DFT results

tetragonal Mn2CoGe (P4/mmm, no. 123) | HSE06 hybrid DFT (remark: doubtful: it relaxed to a cell whose proportions differ from the given one's by over 8%) | atomic volume: 15 A^3/atom
SnBi4S7 (Cm), -4.5% uniaxial strain along [100] | WC | theoretical band-gap energy: 0.3 eV
tetragonal Y5Cu4Ga (P4/mmm, no. 123) | rMGGAC | electronic density of states near the Fermi level (within about 0.2 eV): 0.588 states/eV per atom
tetragonal SrWO4, uniaxial ε_[110] = +3%, ε_⊥ = 0 | AK13 | electron band mass: 4.16 m_0
orthorhombic Au3AgIn3Sb2 (C222, no. 21) | r2SCAN meta-GGA | atomic volume: 24 A^3/atom
rhombohedral Bi2SbS (R-3m, no. 166) | DFT (PBEsol) | atomic volume: 28 A^3/atom
orthorhombic NiCuAl2 (Imm2, no. 44), biaxial ε_∥ = +2%, (001) plane | MS-B86bl | electronic density of states near the Fermi level (within about 0.2 eV): 0.391 states/eV per atom | mean carrier speed at the Fermi energy: 6.525 10⁵ m/s
double perovskite Ba2ZnWO6 | HSE06 hybrid DFT | lowest photon energy hν with α ≥ 10 μm⁻¹: 4.777 eV | reflectivity at 589 nm: 13.79 % | index of refraction at 589 nm: 2.182 | extinction coefficient k at 589 nm: 0.000 | index of refraction at 193 nm: 2.022 | extinction coefficient k at 193 nm: 1.758